tetragonal La₂MnIr₃P₄ (space group P4̄m2) was studied in DFT (r2SCAN), where its incompressibility equals 169 GPa.
Within MACE-MPA-0 (machine-learned potential), monoclinic Mg₂Sn₂SiO₈ (space group C2/m) is found to have an incompressibility of 105 GPa.
Within DFT-PBEsol, CdGa2O4 (space group R3m) is found to have an incompressibility of 168 GPa.
Within SevenNet-0 (machine-learned potential), orthorhombic SrCa₃Ir₂Ag₂N₂ (space group Fmmm) is found to have an incompressibility of 58 GPa.
hexagonal AsSeBr (space group P6₃mc) was studied in rev-vdW-DF2, where its incompressibility equals 28 GPa.
tetragonal CrIr₄ (space group I4/m) was studied in MACE-MPA-0 (machine-learned potential), where its incompressibility equals 362 GPa.
Within r²SCAN+D3(BJ), Hf2NbSnS8 (space group P2/m) is found to have an incompressibility of 39 GPa.
monoclinic ZnMg₂S₂Se (space group C2) was studied in DFT-PBEsol, where its incompressibility equals 72 GPa.
Within DFT-PBEsol, orthorhombic LiZr₄In (space group Cmmm) is found to have an incompressibility of 73 GPa.
trigonal CsPtO₆I (space group P312) was studied in DFT (r2SCAN), where its incompressibility equals 59 GPa.
Within DFT-PBEsol, Ta2Sn (space group I4/mmm) is found to have an incompressibility of 178 GPa.
Within PET-MAD-S 1.6 (machine-learned potential), orthorhombic B₄AlP₃Sb₂ (space group Imm2) is found to have an incompressibility of 122 GPa.